DFT results

Crystal & Space group & expt. & Functional & Remark & Formation energy [eV per atom] \\
\hline
Mo₃S₂SeTe₃ & Cm, monoclinic & - & PET-OMAD-S+D3(BJ) (machine-learned potential) & - & -0.6 \\
delafossite CuAlO2 & R-3m & - & SOGGA & - & -2.1 \\
Al₅PAsSb₃ & Imm2, orthorhombic & - & r2SCAN meta-GGA & - & -0.4 \\
CaNiAuSi₂ & I4̄m2, tetragonal & - & GGA-PBEsol & - & -0.6 \\
Ag₃Co₃SeS₅ & Cm, monoclinic & - & r²SCAN+rVV10 & - & -0.4 \\
Zr₃Te₂Se & R32, rhombohedral & - & DFT-LDA & - & -1.1 \\
SrOBr & C2/m, monoclinic & - & DFT-LDA & - & -2.3 \\
WMo3 & Cmmm & - & GGA-PBEsol & - & 0.0 \\
HfZr3C4 & I4/mmm & - & r2SCAN meta-GGA & - & -1.1 \\
KCoTe2 & R3m & - & RPA@r²SCAN & - & -0.5 \\
Cd4HgS5 & R3m & - & r²SCAN+rVV10 & doubtful: it includes the strain energy of another functional's geometry & -0.7 \\
ScSi₂NbO₈ & I4̄m2, tetragonal & - & GGA-PBEsol & - & -3.0 \\
BaMgPF & P4/nmm, tetragonal & - & PET-MAD-S 1.6+D3(BJ) (machine-learned potential) & - & -2.4 \\
tin arsenide & C2/m, monoclinic & - & SCAN+rVV10 & - & 0.0 \\
TaV₃Rh₄ & I4/mmm, tetragonal & - & PET-OMat-S (machine-learned potential) & - & -0.4 \\
Sc₂RuIr & Fm3̄m, cubic & - & HSE06 hybrid DFT & - & -1.0 \\
InGa₂AlSb₄ & P4̄2m, tetragonal & - & optB88-vdW & - & -0.2 \\
BaCaSr₄In₂O₂ & I4/mmm, tetragonal & - & DFT-LDA & - & -1.5 \\
Zr₃Ti₃SiAs₂ & P6̄2m, hexagonal & - & SevenNet-0 (machine-learned potential) & - & -0.9 \\
YZr3Co6Al2 & R3m & - & r²SCAN+rVV10 & - & -0.3 \\
palladium monosilicide & P2₁3, cubic & PdSi (Pnma): formation enthalpy -54 kJ/mol, or -0.28 eV/atom & GGA-PBEsol & - & -0.5 \\
V₃S₂Se₄ & P3̄m1, trigonal & - & r2SCAN meta-GGA & doubtful: it includes the strain energy of another functional's geometry & -0.9 \\
Cs₂NaAsBr₂Cl₄ & I4/mmm, tetragonal & - & HSE06 hybrid DFT & - & -1.5 \\
Li₄ZnN₂ & R3̄m, rhombohedral & - & RPA@r²SCAN & - & -0.5 \\
Hf₄CO₃ & Pm3̄m, cubic & - & DFT-LDA & - & -2.2 \\
Ta2NbN3 & Ima2 & - & r2SCAN meta-GGA & - & -1.4 \\
Ag₂GaBS₄ & I4̄, tetragonal & - & HSE06 hybrid DFT & - & -0.5 \\
SrPbSn₂O₆ & R3, rhombohedral & - & r²SCAN+rVV10 & - & -2.1 \\
Zr₂TiRh₉ & P3̄m1, trigonal & - & optB86b-vdW & doubtful: it includes the strain energy of another functional's geometry & -0.7 \\
Nb₃Te₂ & I4/mmm, tetragonal & - & DFT-LDA & doubtful: it includes the strain energy of another functional's geometry & -0.3 \\
Cd₄Zn₂Se₅Te & P3m1, trigonal & - & PET-OMat-S (machine-learned potential) & - & -0.6 \\
beta-BaZrP₂O₈ & - & - & r2SCAN meta-GGA & - & -3.1 \\